Simulation summary

optB88-vdW//rev-vdW-DF2 run on SiH4 adsorbed on Si-terminated NbSi2(10-12) precovered with 6.5 Br per nm², 1.53 nm² cell (remark: the same calculation in rev-vdW-DF2 missed its lab check on clean surfaces; the surface itself rearranges; an adsorbed state may be short-lived; it binds differently on the clean surface) finished: adsorption energy difference from the bare surface (positive if weaker) = 0.41 eV
optB88-vdW//rev-vdW-DF2 run on bond scission in CH₃OH* to give CH₃* and OH* on Ir(211) with a pre-existing CO adlayer of density 9.1 nm⁻², lateral cell area: 1.09 nm² (remark: the same calculation in rev-vdW-DF2 missed its lab check on clean surfaces' barriers; only an estimate, as no saddle converged) finished: transition-state energy relative to the adsorbed reactant = 1.86 eV, E_a,rev (from separately adsorbed products) = 1.43 eV, saddle-point energy with respect to the gaseous reactant = 1.18 eV, difference in gas-referenced transition-state energy between the covered and clean surfaces (covered − clean) = 0.68 eV
r²SCAN run on Cl_i in a-In-Ga-O (In:Ga = 1:1), relative to ½Cl₂ with E_F at the conduction band minimum, for a site whose q = -1 configuration is chloride, Cl bridging two In atoms at 2.43 and 2.95 Å (remark: a learned potential made the glass; not checked against measurements; one site in one model) finished: defect formation energy, q = -1 = -0.71 eV
LAK on r2SCAN geometries run on amorphous In-Ga-Zn oxide (In:Ga:Zn = 2:1:3), O atom (bonded to 1 In and 2 Zn; 3.26 Å from the defect) at an O vacancy holding one H (charge +1; as H on metal; the missing O was bonded to 1 Ga and 2 Zn; nearest metals Ga at 1.8 Å, Zn at 1.9 Å, Zn at 2.1 Å, Zn at 2.9 Å and Ga at 3.3 Å) (remark: such values missed their lab check; a learned potential made the glass) finished: C_Q(¹⁷O) = 5.32 MHz
HSE06 run on α-gallium nitride, defect pair of H at an interstitial site and Li substituting for Ga (Hᵢ–Li_Ga), charge 0, spin 1/2, about Cs symmetry, nucleus: Ga with 4 N at 1.94 to 1.95 Å, 4.76 Å from the atom with the most spin, mean of 2 alike (remark: the isotropic part lacks core polarization) finished: Fermi contact term for ⁶⁹Ga = -5.00 MHz, b(⁶⁹Ga) (axial hf term, A∥ = a + 2b) = 2.17 MHz
harmonic transition-state theory on rev-vdW-DF2 run on decomposition of adsorbed CCCHCHCO to adsorbed CHCHCC and adsorbed CO on the Rh(100) surface (remark: this method missed its lab check on barriers) finished: log10 of the rate constant of the forward reaction in s⁻¹ at 200 °C = 8.0, log10 of the rate constant of the forward reaction in s⁻¹ at 300 °C = 9.0, log10 of the rate constant of the forward reaction in s⁻¹ at 400 °C = 9.8, log10 of the backward rate constant in site⁻¹ s⁻¹ at 300 °C and unit coverages = 3.2
r2SCAN-D4/SMD//B3LYP-D4 run on scission of the Si-O bond of Si(OH)₃-OSi(CH₃)₃ by water with the help of H₃PO₄ in aqueous medium, with Si(OH)₃-OSi(CH₃)₃ a cluster model of a silylated oxide or low-k film, plus 3 explicit H2O, etchant conc. 1 M, proceeding associatively on a path other than the lowest found (remark: this method missed its lab check; a structure keeps a stray imaginary mode; the vibrations don't confirm a saddle) finished: effective activation Gibbs energy at 25 °C (maximum rise above the lowest preceding minimum, reactants included) = 77.6 kJ/mol
r2SCAN+rVV10 run on NF₃ on the clean rutile SnO₂(110) surface, not dissociated, surface concentration 0.78E14 cm-2 (remark: at best metastable, as a reacted form is lower in r2SCAN+rVV10) finished: sum of the net atomic Bader charges over the adsorbate = 0.04 e, shift in the local vacuum level above the surface upon adsorption = -0.29 eV
HSE06 run on m-hafnium oxide, defect pair of Li at an interstitial site and Sn substituting for Hf (Liᵢ–Sn_Hf), charge 0, spin 1/2, about C1 symmetry, nucleus: Li with 5 O at 1.84 to 2.22 Å, 1 Sn at 2.40 Å and 2 Hf at 2.66 to 2.82 Å, part of the defect, 2.4 Å from the atom with the most spin (remark: this charge is never the stable one) finished: A(⁷Li) principal value (smallest in magnitude) = 4.96 MHz, ⁷Li A-tensor eigenvalue with the second-largest absolute value = 5.30 MHz, A(⁷Li) principal value (largest in magnitude) = 10.7 MHz
HSE06 ΔSCF run on a-Al₂O₃-coated a-InGaZnO₄, added S atom (bonded to 1 O at 1.67 Å, 1 Ga at 2.28 Å and 1 In at 2.57 Å; 1.6 Å into the amorphous InGaZnO4 from the interface) at an O vacancy with added S (charge +2; 1.6 Å into the amorphous InGaZnO4 from the interface) in a stack (remark: atoms' shifts narrowly missed their lab check; one small model of the interface) finished: XPS binding energy of S 2p3/2 from the valence-band edge of amorphous InGaZnO₄, with single-line calibration to experiment = 161.62 eV
HSE06 ΔSCF run on amorphous SiO₂ on an amorphous InGaZnO₄ substrate (structural model 2), O atom (bonded to 2 Si at 1.60 to 1.64 Å with an angle of 123°; 3.5 Å from the defect's centre; 5.9 Å into the amorphous SiO2 from the other interface) at an O vacancy (charge 0; 5.7 Å into the amorphous SiO2 from the interface) in a stack (remark: atoms' shifts narrowly missed their lab check; one small model of the interface) finished: O 1s core-level shift relative to the same atom in the defect-free structure = -0.04 eV
r2SCAN+rVV10 with HSE06 band edges run on cristobalite-like GeSe2 (I-42d), Sr on Ge's site finished: (2−/0) transition level above the valence band = 1.28 eV, (2−/0) transition level below the conduction band = 1.09 eV
r2SCAN on HSE06 geometries run on baddeleyite (zirconia), Ru substituting for Zr (Ru_Zr), charge +2, spin 1, about C1 symmetry, nucleus: O with 1 Ru at 1.99 Å and 2 Zr at 2.12 to 2.13 Å, 1.99 Å from the atom with the most spin (remark: the ground state is unsure) finished: electric quadrupole interaction constant eQV_zz/h of O-17 = -6.05 MHz, net spin within the atom's Voronoi cell = 0.045 electrons
r²SCAN run on amorphous oxide of In and Ga in the atomic ratio 2:1, O atom (bonded to 2 In and 2 Ga; 2.91 Å from the defect) at an O vacancy holding one H (charge -1; as H on metal; the missing O was bonded to 1 In and 2 Ga; nearest metals Ga at 1.7 Å, Ga at 1.9 Å, In at 1.9 Å, In at 3.2 Å and In at 3.3 Å) (remark: not checked against measurements; a learned potential made the glass; it may ionize in a larger cell; metals trap two of the electrons, and in HSE06 such forms are almost never as stable as charge +1; without the cell's charged background, about 0.2 eV higher per unit of positive charge; with the core hole its sign may differ) finished: initial-state contribution to the O 1s binding energy shift from the average over O atoms in the defect-free film = 0.05 eV, O 1s binding energy shift without final-state effects, relative to the same atom in the absence of the defect = -0.09 eV
ωB97M-V//ωB97X-D3(BJ) run on the gas-phase dissociation SeCl(OSiMe3)⁺ → SeCl⁺ + OSiMe3 (remark: not checked against measurements) finished: energy of dissociation at 0 K = 3.96 eV
TASK on r2SCAN+rVV10 geometries run on zero-bias junction of FE ZrO₂(001) (Pca2_1) with Ti-terminated TiN(111) on both sides, 8 cation planes thick, rock-salt TiN strained to fit the film, abrupt single-domain model, polarization counted from cubic fluorite, with 1/2 N added for each outermost cation at its top interface, polarized away from the top interface (remark: not checked against measurements; a band edge is near the Fermi level in r2SCAN+rVV10, so carriers may spill into the film) finished: out-of-plane electric field in the film (negative when opposite to the polarization) = -5.3 MV/cm
PBEsol on r2SCAN geometries run on VN (vanadium nitride) (P6̄m2), Be substituting for vanadium (Be_V), rich limits from the elemental reference phases or the onset of spontaneous vacancy formation, neglecting secondary compound phases (remark: not checked against measurements; a structure wasn't relaxed in its final electronic state) finished: defect formation energy of dissolved Be, V-rich chemical potentials, bulk Be reference = 3.60 eV, defect formation energy of dissolved Be, N-rich chemical potentials, bulk Be reference = 0.84 eV
optB86b-vdW on r2SCAN geometries run on IrAl (Pm-3m), Ag migration by the vacancy mechanism, on Al's site, paired with a vacancy of Al (remark: not checked against measurements; activation energies built on it missed their lab check) finished: migration barrier in all three dimensions = 2.47 eV, highest transition-state energy among the impurity hops, referenced to the ground-state impurity–vacancy complex = 2.47 eV
r2SCAN+rVV10 run on N/Mo(211) with 4.1 N atoms nm⁻² adsorbed on the originally clean surface, reaction 1/2 N2(g) → N(surface), A = 0.97 nm² per surface cell (remark: this method missed its lab check; a rebuilt layer, which a real surface needn't reach; r2SCAN+rVV10's magnetism here may be an artefact) finished: average reaction energy from zero to this coverage = -1.68 eV, mean reaction energy between 2.1 nm⁻² and this coverage = -1.71 eV
r2SCAN+rVV10//rev-vdW-DF2 run on dissociation of adsorbed SiH₃N(CH₃)₂ into adsorbed N(CH₃)₂ and SiH₃ on the Si-terminated (111) surface of C54 TiSi₂ carrying 17.6 Ti atoms per nm², lateral cell area: 1.36 nm² (remark: the same calculation in rev-vdW-DF2 missed its lab check on clean surfaces' barriers; the program warned about an electronic state; the clean surface's value is doubtful) finished: difference in gas-referenced transition-state energy between the covered and clean surfaces (covered − clean) = -1.91 eV
r2SCAN with half a core hole run on amorphous In-Ga-Zn oxide (In:Ga:Zn = 10:1:1), O atom (neighbours In at 2.08 Å (which has 3 O), In at 2.12 Å (5 O), In at 2.26 Å (5 O), In at 2.52 Å (6 O); 2.87 Å from the defect) at an O vacancy (charge 0; the missing O was bonded to 4 In; nearest metals In at 1.4 Å, In at 2.1 Å, In at 2.2 Å, In at 2.5 Å and In at 3.8 Å), 1 eV broadening, energy scale calibrated to ZnO's measured peak (remark: not checked against measurements; a learned potential made the glass; it may ionize in a larger cell) finished: O K-edge absorption cross section at the 1st of 3 peaks = 0.78 Mb, oxygen K-edge photoabsorption cross section at peak 2 of 3 = 1.17 Mb, O K-edge XANES intensity at the top of peak 3 of 3 (as a cross section) = 0.87 Mb
r²SCAN run on amorphous phase of In-Ga-Zn-O with 5:1:3 cation stoichiometry, Zn atom (bonded to 5 O; to 4 O without the defect; 2.56 Å from the defect) at interstitial H (charge +1; as a hydroxyl; nearest metals Zn at 2.6 Å, In at 2.6 Å, In at 2.7 Å, In at 2.7 Å and In at 2.8 Å) (remark: not checked against measurements; a learned potential made the glass; without the cell's charged background, about 0.2 eV higher per unit of positive charge; with the core hole its sign may differ) finished: initial-state contribution to the Zn 1s binding energy shift from the average over Zn atoms in the defect-free film = 0.28 eV, Zn 1s binding energy shift without final-state effects, relative to the same atom in the absence of the defect = 0.07 eV
LAK on r2SCAN geometries run on amorphous In-Zn oxide (In:Zn = 2:1), O atom (bonded to 3 In and 1 Zn; 3.19 Å from the defect) at interstitial H (charge -1; as a hydroxyl; nearest metals Zn at 2.1 Å, Zn at 2.4 Å, In at 2.7 Å, In at 2.8 Å and In at 2.9 Å) (remark: such values missed their lab check; a learned potential made the glass; it may ionize in a larger cell; metals trap two of the electrons, and in HSE06 such forms are almost never as stable as charge +1) finished: C_Q(¹⁷O) = -2.25 MHz
HSE06 run on w-aluminum nitride, defect pair of Y substituting for Al and B substituting for Al (Y_Al–B_Al), lowest formation energy configuration for each q (remark: a charge isn't stable at this strain; not checked against measurements) finished: defect level E(0/-1) − E_v, (001) biaxial strain of +2% = 5.192 eV
HSE06 on r2SCAN geometries run on Si (silicon) (Fd3̄m), Na on an interstitial site at the Frank sessile partial dislocation of interstitial type, Burgers vector 1/3⟨111⟩, line along ⟨110⟩, fault plane (111), core structure: 5/7 ring, with every atom fourfold, one defect per 15.4 Å of line (remark: the same calculation in r2SCAN missed its lab check) finished: binding energy to the dislocation in charge state +1 (positive = attractive) = 1.09 eV
harmonic transition-state theory on RPBE//rev-vdW-DF2 run on the reaction Ni(dmap)2* → Ni(CH3N(CH3)CHCH(CH3)O)(dmap)* + H* on Ni/Si-terminated NiSi(111) precovered with 2.6 N(CH3)2 per nm², 1.54 nm² cell, dmap: 1-dimethylamino-2-propoxide (remark: the layer rearranges into a higher form than its reference, and a lower one may exist; any barrier to entering the layer is left out; may be too fast, as any rise to the separated fragments isn't counted) finished: log10 γ (reaction probability per gas-phase collision with the surface, no blocking by the layer, 300 °C) = -29.9
r2SCAN+rVV10 run on Ru(0001) with a (2×2) O adlayer at quarter-monolayer coverage in hcp hollows, band of the antisymmetric deformation of CH3 bonded to C (the higher in wavenumber of 2 such; 3 modes per cell) at the reacting site after the step ZnEt2 → ZnEt* + Et*, A_cell = 1.0 nm² (remark: such values missed their lab check in r2SCAN+rVV10; the product may have lower forms) finished: min. harmonic freq. in the band = 1479 cm⁻¹, max. harmonic freq. in the band = 1496 cm⁻¹
HSE06 on r2SCAN geometries run on amorphous oxide of In and Zn in the atomic ratio 5:1, O atom (bonded to 3 In at 2.07 to 2.20 Å), melt-quench model no. 7, without defects (remark: such values missed their lab check; a learned potential made the glass; the sign means little, as η is near 1) finished: C_Q(¹⁷O) = 3.43 MHz
r²SCAN run on an extra Ge atom in amorphous Ti47N33O20, relaxed from the largest voids, mean over sites (remark: a learned potential made the glass) finished: atoms-in-molecules (AIM) charge on Ge in its relaxed site = -0.59 e, Bader volume of Ge at its equilibrium site = 21.8 Å³, magnetic moment of Ge at rest = 0 μ_B, equilibrium distance between Ge and the closest atom = 2.08 angstrom
DD-PBE0 on HSE06 geometries run on 4H-silicon carbide (P6₃mc), defect pair of S substituting for C and O substituting for C (S_C–O_C), 4H polytype, charge +1, spin 1/2, on the hexagonal site of C and the hexagonal site of C, about C1 symmetry, nucleus: C with 4 Si at 1.88 to 1.89 Å, 4.73 Å from the atom with the most spin (remark: probably depends on the cell's size; sensitive to the k-mesh; rough, as it's sensitive to the k-mesh) finished: ¹³C isotropic hyperfine parameter a_iso = 36.1 MHz, b(¹³C) (where A∥ = a + 2b) = 0.32 MHz
LAK on r2SCAN geometries run on amorphous oxide of In and Zn in the atomic ratio 1:5, O atom (bonded to 2 In and 2 Zn; 3.28 Å from the defect) at two interstitial H from a split H2 (charge 0; as one H on metal and a hydroxyl; the metals nearest to either H are Zn at 1.6 Å, Zn at 2.4 Å, Zn at 2.5 Å, In at 2.6 Å and In at 2.7 Å) (remark: such values missed their lab check; a learned potential made the glass; includes a lasting rearrangement of the glass) finished: C_Q(¹⁷O) = -2.87 MHz
r²SCAN run on interstitial O near the Ge(001)/Al₂O₃ interface, 0.5 Å into the Ge from interface 2, the lower (001) face of Ge against Al2O3, bonded to 3 Ge at charge 0, bonded to 1 Al + 2 Ge at charge -2, Fermi level at the VBM of Ge, against O2 molecules (remark: one site in one model; not converged with the cell's size; not checked against measurements) finished: formation energy (q = 0) = -2.00 eV